Calculations on gaseous Al(N(CH3)2)2(CH3) (p = 10 Pa, p(N2) = 100 Pa) with unimolecular rate theory on ωB97M(2)//PBE0-D3(BJ) (remark: the same calculation in ωB97M-V missed its lab check on main-group rates) yield a log10(k_tot/s⁻¹) for one-step unimolecular decomposition at 400 °C of -0.8. Calculations on gaseous Al(N(CH3)2)2(Me-amd) (10 Pa in 100 Pa of N2, Me-amd: N,N'-dimethylacetamidinate) with unimolecular rate theory on CCSD(T)//PBE0-D3(BJ) (remark: the same calculation in ωB97M-V missed its lab check on main-group rates) yield a log10(k_tot/s⁻¹) for one-step unimolecular decomposition at 400 °C of -1.7.